Crystal; Space group; Case; Theory; Remark; Substitution energy E_sub [eV]
β-BiI; -; Sn_Bi (3-fold site), 1 in 12; PBEsol+D3(BJ); doubtful: it includes the strain energy of another functional's geometry; 0.5
monoclinic ordered In0.2Al0.8Sb; Cm; Cd_Al (site 3 of 4), 1 in 12; PBE; doubtful: it includes the strain energy of another functional's geometry; 0.6
trigonal HfPtSe3Te; P3m1; Y_Hf, 1 in 4; PET-OMat-S (machine-learned potential); doubtful: it includes the strain energy of another functional's geometry; -0.9
Sc2AgGeN4; P-6m2; In substituting for Sc, 1 in 8; PBEsol; -; 4.1
orthorhombic InS; Pnnm; Sn_In, 1 in 16; LDA; doubtful: it relaxed to a cell whose proportions differ from the given one's by over 8%; 0.7
monoclinic GeSi2N4; Cc; Bi_Ge, 1 in 4; SevenNet-0+D3(BJ) (machine-learned potential); -; 3.6
monoclinic SnGe4SeTe4; Cm; As_Te (site 4 of 4), 1 in 12; LDA; doubtful: it includes the strain energy of another functional's geometry; 0.3
trigonal Cu2GaAlO4; P-3m1; Ge_Al, under -1.2% of biaxial strain in the (0001) plane, 1 in 4; MACE-MPA-0 (machine-learned potential); -; 4.4
rhombohedral ordered AlP0.2As0.8; R3m; Ge_P, 1 in 4; RPBE; doubtful: it includes the strain energy of another functional's geometry; 2.1
Hf3WAl2C2; P3m1; Si substituting for C (next to 3 Hf and 3 W), 1 in 8; r2SCAN+rVV10; doubtful: it includes the strain energy of another functional's geometry; 2.7
orthorhombic Te6O11Br2; Cmcm; Bi_Te (3-fold site), 1 in 12; r2SCAN+rVV10; doubtful: it includes the strain energy of another functional's geometry; 0.3
trigonal PtSTe; P3m1; Bi_Te, 1 in 9; PBEsol; -; 0.0
rhombohedral PbSb2Te4; R-3m; Br_Te (3-fold site), 1 in 16; LDA; -; -0.4
hexagonal WS2; P63/mmc; P_S, 1 in 16; PET-OMAD-S+D3(BJ) (machine-learned potential); -; 1.5
rhombohedral ordered RuGe0.75Si0.25; R3; Ga_Si, 1 in 4; r²SCAN; -; 0.5
rocksalt NbC; -; substitutional vanadium on the niobium site, 1 in 16; PET-OMAD-S (machine-learned potential); -; 0.6